Crystal, Space group, System, Theory, Remark, Result
Ni3Si, Pm-3m, "dissolved Sn, rich limits set by the pure elements or spontaneous vacancies, ignoring other compounds", optB86b-vdW on r2SCAN geometries, the same calculation in r2SCAN missed its lab check; this route is in doubt, "activation energy for Ni-vacancy-mediated diffusion at equilibrium under Ni-rich conditions, referenced to the most stable site 4.34 eV; Q (V_Ni mechanism, equilibrium, Si-rich, from the most stable site) 1.57 eV"
Ni₂Si, "Pnma, #62", "Ir dissolved, Δμi ≤ 0 and vacancy E_f ≥ 0 as the only bounds on the rich limits, no limits from other compounds", RPBE on r2SCAN geometries, the same calculation in r2SCAN missed its lab check, "activation energy for Ni-vacancy-mediated diffusion at equilibrium under Ni-rich conditions, referenced to the most stable site 2.26 eV; Q (V_Ni mechanism, equilibrium, Si-rich, from the most stable site) 1.48 eV"
Al₃Ni₂, "P-3m1, #164", "Cu dissolved, Δμi ≤ 0 and vacancy E_f ≥ 0 as the only bounds on the rich limits, no limits from other compounds", r2SCAN meta-GGA, this method missed its lab check, "activation energy for Ni-vacancy-mediated diffusion at equilibrium under Ni-rich conditions, referenced to the most stable site 5.34 eV; Q (V_Ni mechanism, equilibrium, Al-rich, from the most stable site) 3.32 eV"
AlNi, "Pm-3m, #221", "Sb dissolved, Δμi ≤ 0 and vacancy E_f ≥ 0 as the only bounds on the rich limits, no limits from other compounds", RPBE on r2SCAN geometries, the same calculation in r2SCAN missed its lab check; may not be converged with the cell's size; this route is in doubt, "activation energy for Ni-vacancy-mediated diffusion at equilibrium under Ni-rich conditions, referenced to the most stable site 5.84 eV; Q (V_Ni mechanism, equilibrium, Al-rich, from the most stable site) 2.71 eV"